Simulation summary

[r2SCAN] Ag4Te3S8 (space group R-3m, rhombohedral): resistivity–mean free path product along the worst axis = 168 ×10⁻¹⁶ Ω m²